PET-MAD-S 1.6 (machine-learned potential) gives CuAg3Hg2Sn2Te8 [C2, #5] a B_0 of 43 GPa.